r2SCAN molecular dynamics gives the recoil ejection of Ti from the surface of initially clean TiN(100) with 2.8/nm² of its N exchanged for O (Ti kicked along the outward surface normal with 8.224 eV, bonded by 3 Ti-N and 2 Ti-O bonds, 0.22 Å beneath the topmost atom, 0.71 nm² supercell, T = 0 K, single trajectory) a local magnetic moment in the atomic spheres of the Ti at 108.16 fs of 2.48 Bohr magnetons, a local magnetic moment in the atomic spheres of the Ti at 136.23 fs of 2.51 Bohr magnetons and a local magnetic moment in the atomic spheres of the Ti at 167.1 fs of 2.52 Bohr magnetons.